{"compound": "AlK3F6", "space_group": "R-3, rhombohedral", "method": "r²SCAN", "ΔE relative to Fm-3m [meV atom⁻¹]": -12.88}
{"compound": "Co7Fe", "space_group": "Pmmm, orthorhombic", "method": "rMS-RPBEl", "remark": "doubtful: it includes the strain energy of another functional's geometry", "ΔE relative to Fm-3m [meV atom⁻¹]": 8.54}
{"compound": "AuPF6", "space_group": "F-43m", "method": "SevenNet-0 (machine-learned potential)", "ΔE relative to Fm-3m [meV atom⁻¹]": -14.71}
{"compound": "NbMnSr2O6", "space_group": "I4/m, tetragonal", "method": "LDA", "remark": "doubtful: it includes the strain energy of another functional's geometry", "ΔE relative to Fm-3m [meV atom⁻¹]": -3.15}